With DFT (r2SCAN), we obtain for trigonal CuBeSi$_3$ [#156] (non-spin-polarized) a ρ$_{calc}$ of 3.29 g/cc, an E$_{coh}$ of 4.32 eV/atom and a N(E$_F$) of 0.099 per eV per atom.